Simulation summary

Formula & System & Theory & Remark & Result \\
\hline
reaction Ru(acac)2(CO)2* → Ru(acac)(CO)2* + acac* on Al-terminated RuAl(100) precovered with 11.2 H per nm² & 1.61 nm² cell, acac: acetylacetonate & r²SCAN+rVV10//rev-vdW-DF2 & the same calculation in rev-vdW-DF2 missed its lab check on clean surfaces' barriers; the saddle is mainly another motion than the bond's breaking & activation barrier from the adsorbed reactant 0.71 eV \\
the reaction CH3Br* → CH3* + Br* on Si-terminated HfSi(210) (axes b < c < a) & - & RPBE//rev-vdW-DF2 & - & activation barrier from the adsorbed reactant 0.80 eV; energy of the transition state relative to the gas-phase reactant 0.49 eV \\
reaction Hf(N(CH3)2)2(NH2)(Cp)* → Hf(N(CH3)2)2(Cp)* + NH2* on Hf/N-terminated HfN(100) & - & optB88-vdW//rev-vdW-DF2 & the same calculation in rev-vdW-DF2 missed its lab check & activation barrier from the adsorbed reactant 0.86 eV \\
the reaction HCOOH* → HCOO* + H* on Rh(111) precovered with 1.9 (EtCp) per nm² & 1.57 nm² cell & rev-vdW-DF2 & this method missed its lab check on clean surfaces' barriers & activation barrier from the adsorbed reactant 0.13 eV; reverse activation barrier from the separately adsorbed products 0.88 eV \\
HCOOH* dissociating to HCOO* + H* on Ru(10-15) at 1.2 chd/nm² & 1.69 nm² cell, chd: 1,3-cyclohexadiene & RPBE//rev-vdW-DF2 & - & activation barrier from the adsorbed reactant 0.14 eV; reverse activation barrier from the separately adsorbed products 1.48 eV \\
dissociation of adsorbed CH$_3$OH to adsorbed CH$_3$O and H on Ir(211) with 1.6 preadsorbed acetylacetonate ligands per nm² & 1.82 nm² cell, acac: acetylacetonate & r²SCAN+rVV10//rev-vdW-DF2 & the same calculation in rev-vdW-DF2 missed its lab check on clean surfaces' barriers; the layer has a lower arrangement that the search missed; the barrier may be too high, as the path starts above the reactants' lowest state; the search may have missed a lower arrangement of the layer & activation barrier from the adsorbed reactant 0.99 eV; reverse activation barrier from the separately adsorbed products 1.55 eV \\
reaction Al(N(CH3)2)2Cl* → Al(N(CH3)2)Cl* + N(CH3)2* on Al/Cu-terminated θ-CuAl2(101) & - & optB88-vdW//rev-vdW-DF2 & the same calculation in rev-vdW-DF2 missed its lab check & activation barrier from the adsorbed reactant 0.66 eV; energy of the transition state relative to the gas-phase reactant -1.88 eV \\
surface reaction SiH$_3$Cl* → SiH$_2$Cl* + H* on silicon-terminated CoSi$_2$(111) precovered with 3.4 acac/nm² & 1.49 nm² cell, acac: acetylacetonate & RPBE//rev-vdW-DF2 & the layer has a lower arrangement that the search missed; a lower path, on which other bonds change too, may exist; a lower path may have been missed; DFT didn't follow the whole path; the reactant is unbound in this method, so this means little & activation barrier from the adsorbed reactant 2.00 eV \\
CH$_3$CH$_2$CH$_3$* → CH$_3$CHCH$_3$* + H* on the Ni/Si-terminated NiSi(010) surface (lattice parameters b < a < c) & - & RPBE//rev-vdW-DF2 & the reactant is unbound in this method, so this means little & activation barrier from the adsorbed reactant 1.54 eV \\
surface reaction SiH$_3$SiHSiH$_3$(a) → SiH$_3$SiH(a) + SiH$_3$(a) on (Sc,Si)-terminated ScSi(010) in the c < a < b axis convention & - & r²SCAN+rVV10//rev-vdW-DF2 & the same calculation in rev-vdW-DF2 missed its lab check & activation barrier from the adsorbed reactant 0.31 eV \\
MoOCl$_4$(ads) → MoOCl$_3$(ads) + Cl(ads) on Mo(321) at a Cl precoverage of 7.2 nm⁻² & periodic surface cell of 1.11 square nanometres & rev-vdW-DF2 & this method missed its lab check on clean surfaces' barriers; an adsorbed state may be short-lived; it may split as it lands; the saddle has no imaginary mode on a rigid slab; the layer rearranges into a higher form than its reference, and a lower one may exist & activation barrier from the adsorbed reactant 0.20 eV \\
SiH$_3$CH$_3$* → CH$_3$* + SiH$_3$* step on Si-terminated C54 TiSi$_2$(111) at a N(CH$_3$)$_2$ pre-coverage of 3.7 nm⁻² & periodic surface cell of 1.36 square nanometres & rev-vdW-DF2 & this method missed its lab check on clean surfaces' barriers; the layer rearranges into a higher form than its reference, and a lower one may exist & activation barrier from the adsorbed reactant 1.90 eV; reverse activation barrier from the separately adsorbed products 1.49 eV; energy of the transition state relative to the gas-phase reactant 1.60 eV \\
H loss from SiHCl$_3$* to give SiCl$_3$* and H* on the Si-terminated (10-12) facet of NbSi$_2$ already carrying 16.3 F adatoms per nm² & periodic surface cell of 1.53 square nanometres & r²SCAN+rVV10//rev-vdW-DF2 & the same calculation in rev-vdW-DF2 missed its lab check on clean surfaces' barriers; the surface itself rearranges; the layer has a lower arrangement that the search missed; the barrier may be too high, as the path starts above the reactants' lowest state; the layer rearranges into a higher form than its reference, and a lower one may exist; may include a further rebuilding of the surface & activation barrier from the adsorbed reactant 3.49 eV \\
reaction Ni(iPr-dad)2* → Ni(iPr-dad)* + iPr-dad* on Al/Ni-terminated NiAl(110) precovered with 7.3 CH3 per nm² & 1.64 nm² cell, iPr-dad: 1,4-diisopropyl-1,4-diazabutadiene & r²SCAN+rVV10//rev-vdW-DF2 & the same calculation in rev-vdW-DF2 missed its lab check on clean surfaces' barriers & activation barrier from the adsorbed reactant 1.77 eV; energy of the transition state relative to the gas-phase reactant 0.98 eV \\
H abstraction from adsorbed BH$_2$OC(CH$_3$)(CHC(CH$_3$)(O)), giving BHOC(CH$_3$)(CHC(CH$_3$)(O))* + H*, on Ni(111) & - & optB88-vdW//rev-vdW-DF2 & the same calculation in rev-vdW-DF2 missed its lab check; a lower, chelated state may have been missed & activation barrier from the adsorbed reactant 0.07 eV \\
AlHCl$_2$(ads) → AlHCl(ads) + Cl(ads) on Al/Cu-terminated η2-CuAl(001) in the b < c < a axis setting & - & r²SCAN+rVV10//rev-vdW-DF2 & the same calculation in rev-vdW-DF2 missed its lab check & activation barrier from the adsorbed reactant 0.55 eV; energy of the transition state relative to the gas-phase reactant -1.68 eV \\